Computed values

monoclinic Pd₈Au₂Sn (C2/m, No. 12) was studied in DFT-r2SCAN, where its electrons per atom (filled shells, Sn 5p) equals 2.4 and its band centre from the Fermi level (filled shells, Sn 5p) equals -4.20 eV.